DFT results

Task: estimate the r2SCAN + spin-orbit coupling result for Hf<sub>2</sub>CrIr intermetallic in P4/mmm.
Answer: orbital moment μ<sub>L</sub> of Hf for spins parallel to the c axis -0.037 Bohr magnetons, orbital moment μ<sub>L</sub> of Ir for spins parallel to the c axis 0.015 Bohr magnetons and hafnium orbital moment m<sub>orb</sub> for S ∥ a -0.023 Bohr magnetons